Computed values

r2SCAN+rVV10 predicts that hexagonal AlIn2GaO6 [P-6m2] has a theoretical smallest direct gap of 2.789 eV.

PBE0-1/3+SOC gives tetragonal LaBi2O4Br [P4/mmm] a theoretical smallest direct gap of 3.925 eV.

HISS predicts that monoclinic Rb3La3S3Te2Se [Cm] has a theoretical smallest direct gap of 3.213 eV, a hole effective mass (harmonic mean over directions) of 0.687 m_0, a polycrystalline shear modulus in the Voigt-Reuss-Hill approximation of 20.07 GPa, a Young's modulus E in the Hill approximation of 50.29 GPa, a Hill-averaged Poisson ratio of 0.253 and a vL (polycrystal) of 3.701 km/s.

DFT-HSE06 gives rhombohedral LuAlCO [R-3m] a theoretical smallest direct gap of 2.309 eV.